Calculated properties

- pyrochlore Sn2Lu2O7: DFT (r2SCAN) calculated band gap 3.45 eV
- Fe3Ni2N (P4132), (210) surface: r2SCAN+rVV10 specific surface energy 2.50 J/m²
- olivine NiMgSiO4: r2SCAN+U bulk modulus B 143 GPa
- colquiriite-type AlSrLiF6(10-10) surface: HSE06, as a correction to r2SCAN+rVV10 ionization potential from the HSE06 hybrid functional 10.51 eV, E_vac − E_CBM (HSE06, most stable face) 0.68 eV
- ordered Ga0.75Al0.25N (Pm): DFT (LDA) bulk modulus B 205 GPa
- W2CuSmO8 (P-1): hybrid DFT (HSE06) (remark: 4f levels left out) calculated band gap 2.60 eV
- TiY2N3 (I4/mmm): DFT (r2SCAN) total magnetic moment per atom 0.00 Bohr magnetons per atom
- NbTi5C4 (C2/m): DFT (r2SCAN) (remark: the magnetic order is undecided) largest atomic magnetic moment 0.09 μB, magnetization 0.06 T, absolute spin polarisation at the Fermi level 23 %, energy of the lowest non-ferromagnetic order relative to the ferromagnetic state 1 meV per magnetic atom
- α-BaSnP2O8: DFT (r2SCAN) elongation of the Wulff shape 1.13, flatness of the minimum-surface-energy crystal shape 1.3, area fraction of the dominant facet family in the Wulff shape 51 %, area-weighted mean surface energy from the Wulff construction 0.79 J/m², ΔE_f (5 nm particle) -2.496 eV per atom, Wadell sphericity of the Wulff polyhedron 0.872
- In2ScLi2 (R-3m): DFT (r2SCAN) bulk modulus B 43 GPa
- GaAlN2 (Pna21): G0W0 from r2SCAN (with r2SCAN's spin-orbit coupling added) calculated min. direct gap (G0W0, incl. SOC) 4.89 eV, calculated E_g,dir − E_g (G0W0+SOC) 0.00 eV
- ordered Ca4Zr0.125Ti0.875N4 (P1): r2SCANh D_calc 3.15 g cm⁻³, ΔE vs. competing phases 2 meV atom⁻¹
- CdTm3N (Pm-3m), V_N^{0} center: DFT (r2SCAN) (remark: 4f moments left out) M_tot(with vacancy) − M_tot(pristine) 0.00 μB
- MnP4O11 (P21/c): r2SCAN+U D_calc 2.65 g cm⁻³, ΔE vs. competing phases -15 meV atom⁻¹
- GaScO3 (C2/m): DFT (PBEsol) V/N 11.7 A^3/atom
- SiS4O14 (P21/c): an optimally tuned hybrid (PBE-based) calculated optimally tuned hybrid-functional separation between the lowest direct gap and the fundamental gap 0.00 eV, tuned SR EXX fraction 39.3 %, spread of the Wannier function used for tuning 1.19 Å²
- Ho3TlTe2 (Immm): RPBE RPBE-calculated hydrogen adsorption energy ΔE_H* -0.13 eV
- CdAg2SiS4 (I-42m), Fe_Ag center: r2SCAN, against HSE06's band edges donor ionisation energy (E_C − E_D) 0.48 eV, distance of the deepest charge transition level from the closer band edge 0.48 eV, photon energy ħω_max at the maximum of the defect emission band 1.45 eV, defect capture barrier E_b (classical) 3.07 eV
- TaNbC2 (R-3m), (10-14) surface: DFT (r2SCAN) specific surface energy 1.62 J/m²
- ordered HgSe0.8S0.2 (P3m1): r2SCAN+rVV10 flatness of the minimum-surface-energy crystal shape 1, area-weighted mean surface energy from the Wulff construction 0.308 J/m²
- α-CsSO2F: r2SCAN+rVV10 calculated band gap 4.93 eV
- Nb2HfC2 (Immm): DFT (r2SCAN) γ (most stable face and termination, C-rich limit) 2.19 J/m², work function of the most stable termination of the lowest-energy surface in the C-rich limit 3.85 eV
- CsCl-type GaIr(110) surface: DFT (r2SCAN) specific surface energy 1.16 J/m²
- ordered AgIn0.5Ga0.5S2 (I-4): DFT (r2SCAN) D_calc 4.76 g cm⁻³, ΔE vs. competing phases 0 meV atom⁻¹, energy of cohesion 3.45 eV per atom
- Ba2OI2 (Ibam): hybrid DFT (HSE06) total magnetic moment per atom 0.00 Bohr magnetons per atom
- Gd2C (R-3m): r2SCAN+rVV10 calculated band gap E_g of an isolated single layer 0.00 eV
- WMnMg2O6 (R3): r2SCAN+rVV10 ΔH_f -2.60 eV per atom
- AlMoO3 (P21/m): DFT (r2SCAN) largest atomic magnetic moment 0.51 μB, magnetization 0.00 T, energy of the lowest non-ferromagnetic order relative to the ferromagnetic state -57 meV per magnetic atom
- Li3Al2CrO6 (C2/m): DFT (r2SCAN) shear elastic modulus 106 GPa, Young's modulus 258 GPa
- TaAlO3(001) surface (C2/m): the study of adsorption in HSE06 (starting from r2SCAN's structures) DFT-HSE06 adsorption energy of atomic hydrogen -1.03 eV
- La2N(10-17) surface (R-3m): DFT (r2SCAN) specific surface energy 0.68 J/m²
- GaCo3Zr2 (P63/mmc): DFT (r2SCAN) D_calc 8.09 g cm⁻³, ΔE vs. competing phases 45 meV atom⁻¹, energy of cohesion 5.07 eV per atom, Fermi-level density of states 0.48 per eV per atom